Relaxed structures from a DFT study of Cu on Zn's site at the Zn core of the 30° Shockley partial in ZnSe (F-43m)

They can include metastable forms and reference structures, such as a clean host or a free molecule. Learned potentials proposed many of the starting structures, and made any amorphous part.

The defect in the dipole's cell (CuSe288Zn287, net moment 1 μB), relaxed in r2SCAN:
576
Lattice="21.4935 -19.6491 0.9503 20.2659 19.6491 -1.1305 0 0 16.0278" pbc="T T T"
Se 11.008 9.382 -0.539
Zn 27.24 10.249 -0.519
Se 27.235 12.681 -0.482
Se 15.691 6.117 -0.379
Zn 24.96 6.969 -0.408
Se 17.987 9.388 -0.377
Se 24.937 9.41 -0.427
Zn 13.331 10.193 -0.438
Zn 20.301 10.212 -0.374
Se 13.354 12.661 -0.432
Se 20.312 12.664 -0.353
Zn 15.682 13.476 -0.362
Zn 22.627 13.498 -0.383
Zn 22.727 3.683 -0.265
Se 22.664 6.13 -0.347
Zn 18.004 6.932 -0.344
Se 22.667 15.948 -0.312
Zn 18.062 16.766 -0.267
Se 25.259 -0.422 -0.066
Zn 13.707 0.406 -0.058
Zn 20.606 0.407 -0.09
Zn 27.518 0.456 -0.072
Se 16.157 -3.691 0.137
Zn 18.448 -2.866 0.077
Zn 25.431 -2.88 0.121
Se 30.2 -3.635 0.232
Se 13.917 -6.969 0.328
Zn 30.186 -6.127 0.324
Zn 11.545 -2.88 0.284
Zn 9.289 -6.168 0.534
Se 9.274 -3.745 0.6
Zn 32.554 -2.887 0.566
Se 37.226 -3.716 0.665
Zn 4.719 -2.857 0.756
Se 32.787 -0.442 0.827
Se 39.69 -0.425 0.807
Se 4.827 -0.404 0.89
Zn 37.389 0.395 0.902
Zn 9.395 0.323 0.997
Zn 2.547 0.429 0.967
Se 37.58 2.858 1.07
Zn 5.117 3.681 1.199
Zn 33.113 3.78 1.253
Se 33.067 6.208 1.271
Zn 30.817 0.66 1.437
Se 9.815 2.776 1.361
Zn 7.516 6.906 1.399
Se 30.767 3.031 1.463
Se 12.165 6.052 1.532
Zn 28.419 7.019 1.465
Se 28.408 9.446 1.472
Zn 26.081 13.498 1.537
Zn 12.177 3.554 1.58
Se 26.133 6.155 1.591
Zn 14.482 6.893 1.611
Se 14.493 9.365 1.572
Se 21.465 9.394 1.627
Zn 16.812 10.19 1.623
Zn 23.772 10.224 1.583
Se 16.837 12.651 1.64
Se 23.771 12.668 1.61
Se 16.953 2.851 1.722
Se 23.901 2.856 1.747
Zn 19.253 3.67 1.746
Zn 26.171 3.717 1.668
Se 19.186 6.122 1.665
Zn 21.491 6.945 1.655
Zn 19.156 13.481 1.656
Se 19.208 15.935 1.726
Zn 21.53 16.776 1.704
Se 21.783 -0.419 1.929
Se 28.742 -0.398 1.949
Zn 17.146 0.403 1.909
Zn 24.068 0.411 1.916
Se 14.871 -0.427 1.953
Se 24.256 -16.767 2.11
Zn 19.623 -15.953 2.138
Se 19.627 -3.682 2.089
Se 26.642 -3.671 2.144
Zn 14.975 -2.874 2.132
Zn 21.929 -2.871 2.08
Se 19.702 -13.497 2.21
Se 26.662 -13.503 2.228
Zn 22.021 -12.675 2.19
Se 22.042 -10.216 2.21
Zn 17.414 -9.394 2.248
Zn 24.363 -9.407 2.226
Se 17.383 -6.948 2.224
Se 24.356 -6.943 2.189
Zn 19.69 -6.134 2.175
Zn 26.678 -6.144 2.234
Zn 28.97 -2.883 2.194
Zn 15.121 -12.649 2.299
Se 29.02 -10.258 2.316
Se 15.104 -10.212 2.327
Se 31.355 -6.951 2.347
Zn 12.748 -6.145 2.334
Se 12.7 -3.718 2.284
Zn 31.339 -9.433 2.4
Zn 10.461 -9.399 2.48
Se 10.444 -6.971 2.524
Zn 33.689 -6.149 2.514
Se 33.731 -3.687 2.579
Zn 8.135 -2.87 2.615
Se 5.827 -3.716 2.742
Zn 36.083 -2.836 2.666
Se 36.159 -0.405 2.833
Zn 40.851 0.413 2.821
Cu 33.906 0.458 2.817
Se 8.235 -0.493 2.898
Zn 6.013 0.389 2.917
Se 1.384 -0.414 2.956
Zn 36.427 3.703 3.081
Se 6.27 2.845 3.205
Se 34.155 2.839 3.195
Zn 31.917 7.015 3.294
Zn 8.666 3.521 3.384
Se 8.674 6.038 3.406
Zn 29.576 3.806 3.483
Se 29.594 6.223 3.453
Zn 10.99 6.888 3.514
Se 11.005 9.372 3.465
Zn 27.24 10.248 3.488
Se 27.233 12.679 3.526
Se 13.427 2.808 3.625
Se 15.687 6.106 3.624
Zn 24.96 6.969 3.599
Se 17.986 9.383 3.629
Se 24.937 9.409 3.58
Zn 13.328 10.189 3.565
Zn 20.3 10.209 3.632
Se 13.354 12.659 3.567
Zn 15.68 13.477 3.64
Zn 22.626 13.495 3.624
Se 27.34 2.887 3.676
Zn 15.73 3.644 3.698
Zn 22.728 3.683 3.742
Se 22.665 6.13 3.66
Zn 18 6.926 3.66
Se 20.312 12.662 3.654
Se 22.665 15.945 3.695
Zn 18.063 16.768 3.736
Se 20.438 2.853 3.762
Se 11.415 -0.519 3.9
Se 18.32 -0.418 3.928
Se 25.249 -0.424 3.936
Zn 13.64 0.346 3.938
Zn 20.607 0.406 3.918
Zn 27.503 0.459 3.912
Se 20.772 -16.78 4.129
Zn 23.098 -15.949 4.114
Se 16.153 -3.687 4.142
Se 23.118 -3.683 4.097
Zn 18.446 -2.867 4.083
Zn 25.43 -2.882 4.125
Se 23.172 -13.49 4.19
Zn 18.559 -12.67 4.221
Zn 25.501 -12.681 4.223
Se 18.568 -10.217 4.246
Se 25.529 -10.215 4.235
Zn 20.882 -9.402 4.214
Se 20.862 -6.947 4.182
Zn 16.213 -6.131 4.229
Zn 23.175 -6.141 4.184
Se 30.207 -3.621 4.238
Se 16.248 -13.493 4.286
Zn 13.942 -9.398 4.339
Zn 27.859 -9.416 4.299
Se 13.914 -6.963 4.331
Se 27.865 -6.939 4.252
Zn 30.19 -6.114 4.327
Zn 11.553 -2.869 4.323
Se 11.626 -10.205 4.466
Zn 9.282 -6.154 4.547
Se 9.265 -3.737 4.609
Zn 32.562 -2.851 4.579
Se 37.227 -3.715 4.659
Zn 4.717 -2.863 4.767
Se 32.767 -0.394 4.814
Se 39.685 -0.424 4.812
Zn 37.376 0.394 4.801
Se 4.812 -0.409 4.905
Zn 2.537 0.43 4.971
Se 37.582 2.852 5.058
Zn 5.105 3.686 5.193
Zn 33.107 3.782 5.169
Se 33.063 6.208 5.283
Zn 30.763 0.64 5.443
Se 9.903 2.78 5.444
Zn 7.509 6.921 5.372
Se 30.765 3.02 5.471
Se 12.186 6.098 5.539
Zn 28.419 7.018 5.467
Se 28.407 9.445 5.479
Zn 26.088 13.506 5.543
Zn 12.211 3.626 5.585
Se 26.133 6.155 5.598
Zn 14.505 6.913 5.615
Se 14.5 9.38 5.577
Se 21.466 9.396 5.634
Zn 16.819 10.197 5.628
Zn 23.774 10.228 5.59
Se 16.84 12.657 5.644
Se 23.776 12.673 5.617
Se 16.947 2.851 5.724
Zn 26.168 3.717 5.673
Se 19.184 6.122 5.671
Zn 21.489 6.946 5.661
Zn 19.159 13.482 5.661
Se 19.21 15.938 5.73
Zn 21.531 16.779 5.711
Zn 10.296 0.318 5.813
Se 23.9 2.855 5.754
Zn 19.249 3.669 5.75
Se 21.782 -0.42 5.937
Zn 17.138 0.403 5.914
Zn 24.067 0.411 5.921
Se 14.861 -0.428 5.957
Se 28.697 -0.406 5.95
Se 24.249 -16.766 6.115
Zn 19.626 -15.954 6.138
Se 19.625 -3.683 6.095
Zn 14.982 -2.87 6.146
Zn 21.928 -2.872 6.086
Se 19.702 -13.498 6.215
Se 26.658 -13.499 6.226
Zn 22.022 -12.676 6.198
Se 22.043 -10.217 6.217
Zn 24.364 -9.41 6.234
Se 17.382 -6.949 6.229
Se 24.355 -6.946 6.197
Zn 19.689 -6.134 6.182
Zn 26.677 -6.149 6.243
Se 26.637 -3.677 6.152
Zn 28.963 -2.887 6.192
Zn 15.117 -12.649 6.295
Se 15.102 -10.211 6.334
Se 29.018 -10.249 6.312
Zn 17.412 -9.395 6.253
Zn 12.752 -6.162 6.347
Se 12.712 -3.734 6.299
Zn 31.341 -9.435 6.403
Se 31.356 -6.95 6.351
Zn 10.461 -9.405 6.485
Se 10.445 -6.978 6.526
Zn 33.693 -6.167 6.515
Se 33.737 -3.696 6.58
Zn 8.155 -2.87 6.643
Se 5.841 -3.704 6.75
Zn 36.087 -2.89 6.667
Se 36.232 -0.43 6.837
Zn 33.968 0.445 6.818
Zn 40.849 0.418 6.821
Se 8.21 -0.441 6.862
Zn 5.973 0.456 6.905
Se 1.382 -0.411 6.965
Zn 36.468 3.697 7.067
Se 6.277 2.89 7.201
Se 34.147 2.878 7.182
Zn 31.912 7.017 7.299
Zn 8.667 3.646 7.367
Se 8.666 6.116 7.399
Zn 29.568 3.815 7.472
Se 29.59 6.228 7.461
Zn 11.002 6.901 7.527
Se 11.009 9.383 7.474
Zn 27.24 10.249 7.494
Se 27.235 12.682 7.532
Se 13.446 2.838 7.631
Se 15.691 6.116 7.634
Zn 24.959 6.969 7.605
Se 17.988 9.387 7.636
Se 24.937 9.41 7.587
Zn 13.333 10.19 7.574
Zn 20.302 10.211 7.639
Se 13.357 12.661 7.576
Zn 15.686 13.47 7.649
Zn 22.628 13.498 7.63
Se 27.337 2.889 7.684
Zn 15.754 3.659 7.712
Zn 22.726 3.683 7.748
Se 22.664 6.13 7.667
Zn 18.005 6.931 7.669
Se 20.313 12.664 7.66
Se 22.667 15.948 7.7
Zn 18.071 16.763 7.743
Se 20.436 2.853 7.768
Se 18.318 -0.418 7.933
Se 25.241 -0.425 7.947
Zn 20.605 0.406 7.924
Zn 27.49 0.462 7.923
Se 11.462 -0.466 7.963
Zn 13.708 0.406 7.956
Se 20.772 -16.777 8.135
Zn 23.101 -15.948 8.124
Se 23.116 -3.683 8.104
Zn 18.448 -2.867 8.091
Zn 25.428 -2.883 8.132
Se 23.175 -13.49 8.198
Zn 18.557 -12.673 8.224
Zn 25.508 -12.686 8.233
Se 25.531 -10.219 8.243
Zn 20.879 -9.404 8.22
Se 20.86 -6.949 8.189
Zn 16.214 -6.135 8.235
Zn 23.173 -6.142 8.191
Se 16.157 -3.692 8.151
Se 30.206 -3.623 8.242
Se 16.243 -13.5 8.287
Se 18.565 -10.221 8.251
Zn 13.942 -9.403 8.348
Zn 27.863 -9.428 8.311
Se 13.916 -6.969 8.343
Se 27.867 -6.947 8.26
Zn 30.19 -6.122 8.334
Zn 11.545 -2.88 8.298
Se 11.625 -10.204 8.476
Zn 9.289 -6.168 8.549
Se 9.274 -3.745 8.614
Zn 32.564 -2.903 8.578
Se 37.232 -3.718 8.671
Zn 4.72 -2.857 8.77
Se 39.691 -0.426 8.819
Se 4.826 -0.404 8.903
Se 32.777 -0.414 8.856
Zn 37.403 0.412 8.851
Zn 9.396 0.324 9.01
Zn 2.546 0.43 8.978
Se 37.581 2.861 9.069
Zn 5.117 3.681 9.213
Zn 33.09 3.78 9.205
Se 33.066 6.201 9.285
Zn 30.753 0.66 9.425
Se 9.815 2.776 9.375
Zn 7.516 6.906 9.413
Se 30.756 3.028 9.472
Se 12.165 6.052 9.546
Zn 28.416 7.02 9.476
Se 28.407 9.447 9.486
Zn 12.177 3.553 9.594
Se 26.131 6.156 9.606
Zn 14.483 6.892 9.624
Se 14.494 9.364 9.585
Se 21.465 9.394 9.641
Zn 16.813 10.188 9.637
Zn 23.772 10.224 9.597
Se 23.771 12.668 9.624
Zn 26.081 13.498 9.55
Se 16.953 2.851 9.736
Zn 26.166 3.719 9.681
Se 19.186 6.122 9.679
Zn 21.49 6.945 9.669
Se 16.838 12.65 9.653
Zn 19.159 13.478 9.669
Se 19.211 15.935 9.739
Zn 21.533 16.776 9.718
Se 23.899 2.856 9.762
Zn 19.253 3.67 9.76
Se 21.78 -0.42 9.945
Zn 17.146 0.403 9.923
Zn 24.063 0.412 9.933
Se 14.871 -0.427 9.967
Se 28.708 -0.409 9.952
Se 24.256 -16.767 10.123
Zn 19.635 -15.95 10.145
Se 19.625 -3.684 10.103
Zn 14.974 -2.874 10.146
Zn 21.928 -2.872 10.094
Se 19.7 -13.496 10.221
Se 26.662 -13.503 10.241
Zn 22.021 -12.675 10.203
Se 22.042 -10.216 10.223
Zn 24.363 -9.409 10.239
Se 17.382 -6.95 10.238
Se 24.355 -6.945 10.202
Zn 19.688 -6.135 10.189
Zn 26.677 -6.148 10.247
Se 26.64 -3.675 10.157
Zn 28.967 -2.895 10.204
Zn 15.122 -12.654 10.302
Se 29.02 -10.258 10.329
Se 15.103 -10.217 10.341
Zn 17.413 -9.396 10.26
Zn 12.748 -6.146 10.349
Se 12.7 -3.719 10.299
Zn 31.339 -9.436 10.413
Se 31.354 -6.951 10.359
Zn 10.46 -9.399 10.495
Se 10.444 -6.971 10.539
Zn 33.692 -6.174 10.525
Se 33.736 -3.699 10.588
Zn 8.135 -2.871 10.629
Zn 36.089 -2.899 10.679
Se 5.826 -3.716 10.755
Zn 40.855 0.418 10.832
Se 8.234 -0.493 10.909
Se 36.242 -0.434 10.853
Zn 6.012 0.389 10.93
Zn 33.993 0.458 10.879
Se 1.384 -0.414 10.968
Zn 36.476 3.707 11.088
Se 6.27 2.845 11.219
Se 34.151 2.886 11.199
Zn 31.914 7.012 11.306
Zn 8.666 3.521 11.398
Se 8.674 6.038 11.42
Zn 29.565 3.813 11.494
Se 29.591 6.225 11.467
Zn 10.99 6.886 11.528
Se 11.004 9.371 11.478
Zn 27.238 10.249 11.502
Se 27.232 12.68 11.54
Se 13.427 2.808 11.639
Se 15.686 6.106 11.638
Zn 24.958 6.969 11.614
Se 17.986 9.383 11.643
Se 24.936 9.41 11.594
Zn 13.329 10.183 11.579
Zn 20.3 10.209 11.646
Se 13.355 12.654 11.582
Zn 22.626 13.495 11.638
Se 27.337 2.885 11.691
Zn 15.73 3.644 11.713
Se 22.663 6.13 11.675
Zn 18 6.926 11.674
Se 20.312 12.662 11.669
Zn 15.684 13.467 11.657
Se 22.665 15.946 11.71
Se 20.438 2.853 11.777
Zn 22.727 3.684 11.758
Zn 18.071 16.762 11.752
Se 11.413 -0.519 11.914
Se 18.319 -0.418 11.943
Zn 20.606 0.406 11.935
Zn 27.5 0.459 11.936
Se 25.248 -0.425 11.953
Zn 13.639 0.346 11.951
Se 20.771 -16.777 12.142
Zn 23.101 -15.948 12.128
Se 23.118 -3.683 12.111
Zn 18.445 -2.868 12.098
Zn 25.43 -2.884 12.141
Se 23.172 -13.49 12.204
Zn 18.562 -12.671 12.234
Zn 25.501 -12.681 12.237
Se 25.529 -10.215 12.249
Zn 20.881 -9.404 12.228
Se 20.861 -6.948 12.196
Zn 16.212 -6.133 12.242
Zn 23.174 -6.143 12.198
Se 16.152 -3.688 12.156
Se 16.245 -13.495 12.298
Se 18.566 -10.22 12.259
Zn 27.858 -9.418 12.314
Se 13.913 -6.966 12.344
Se 27.865 -6.94 12.266
Zn 30.19 -6.124 12.345
Se 30.206 -3.625 12.252
Zn 11.552 -2.869 12.337
Zn 13.942 -9.401 12.353
Se 11.627 -10.209 12.48
Zn 9.281 -6.154 12.561
Se 9.264 -3.736 12.623
Zn 32.564 -2.908 12.594
Se 37.231 -3.72 12.68
Zn 4.717 -2.863 12.781
Se 39.698 -0.427 12.827
Se 4.812 -0.409 12.918
Se 32.781 -0.421 12.86
Zn 37.412 0.411 12.88
Zn 2.537 0.431 12.985
Se 37.583 2.862 13.081
Zn 5.104 3.686 13.207
Zn 33.091 3.783 13.237
Se 33.066 6.204 13.293
Zn 7.509 6.92 13.387
Zn 30.765 0.654 13.459
Se 9.902 2.78 13.458
Se 30.759 3.024 13.483
Zn 28.416 7.019 13.485
Se 28.407 9.445 13.492
Zn 12.21 3.625 13.599
Se 12.186 6.098 13.553
Se 26.132 6.153 13.613
Zn 14.504 6.913 13.63
Se 14.5 9.38 13.593
Se 21.466 9.396 13.648
Zn 16.819 10.197 13.643
Zn 23.773 10.228 13.605
Se 23.776 12.673 13.632
Zn 26.087 13.506 13.557
Se 16.947 2.851 13.738
Zn 26.17 3.716 13.693
Se 19.183 6.122 13.686
Zn 21.489 6.946 13.676
Se 16.839 12.656 13.662
Zn 19.159 13.482 13.677
Se 19.209 15.937 13.749
Zn 21.53 16.779 13.726
Zn 10.297 0.317 13.828
Se 23.901 2.855 13.769
Zn 19.249 3.67 13.765
Zn 17.137 0.403 13.928
Zn 24.072 0.41 13.942
Se 14.86 -0.429 13.97
Se 21.786 -0.42 13.952
Se 28.713 -0.412 13.962
Se 24.247 -16.766 14.13
Se 19.626 -3.683 14.109
Zn 21.929 -2.872 14.101
Zn 19.637 -15.95 14.157
Se 19.702 -13.496 14.231
Se 26.657 -13.499 14.241
Zn 22.023 -12.675 14.213
Se 22.042 -10.217 14.231
Zn 24.363 -9.41 14.249
Se 17.382 -6.95 14.243
Se 24.355 -6.946 14.211
Zn 19.689 -6.134 14.196
Se 26.639 -3.676 14.166
Zn 14.982 -2.871 14.159
Zn 28.967 -2.898 14.219
Zn 15.123 -12.651 14.317
Se 29.017 -10.251 14.326
Se 15.102 -10.214 14.347
Zn 17.413 -9.396 14.268
Zn 26.676 -6.15 14.259
Se 12.712 -3.735 14.313
Zn 31.341 -9.439 14.418
Se 31.355 -6.955 14.367
Zn 12.751 -6.162 14.36
Zn 10.46 -9.405 14.499
Se 10.445 -6.978 14.54
Zn 33.693 -6.176 14.533
Se 33.736 -3.707 14.596
Zn 8.154 -2.87 14.657
Zn 36.086 -2.894 14.691
Se 5.84 -3.704 14.764
Zn 40.854 0.418 14.849
Se 8.209 -0.441 14.876
Se 36.245 -0.434 14.865
Zn 5.973 0.456 14.919
Zn 33.991 0.452 14.919
Se 1.385 -0.412 14.98
Zn 36.473 3.7 15.108
Se 6.277 2.889 15.215
Se 34.151 2.884 15.217
Zn 31.914 7.015 15.318
Zn 8.666 3.646 15.381
Se 8.666 6.115 15.413
Zn 29.573 3.813 15.512
Se 29.592 6.227 15.473
Zn 11.002 6.9 15.542
Se 13.446 2.838 15.645
Se 27.342 2.883 15.699
Zn 15.753 3.659 15.726
Se 20.436 2.854 15.782
Se 18.318 -0.418 15.946
Se 11.461 -0.466 15.977
Zn 23.1 -15.949 16.14
Se 23.119 -3.681 16.118
Se 20.771 -16.776 16.154
Se 23.175 -13.49 16.213
Zn 18.559 -12.672 16.244
Zn 25.507 -12.687 16.247
Zn 20.88 -9.403 16.235
Se 20.861 -6.947 16.203
Zn 16.215 -6.135 16.249
Zn 23.174 -6.14 16.205
Se 16.245 -13.498 16.308
Se 18.566 -10.219 16.267
Se 25.53 -10.221 16.257
Zn 27.861 -9.431 16.326
Se 27.863 -6.951 16.275
Zn 13.943 -9.403 16.363
Se 11.626 -10.205 16.488
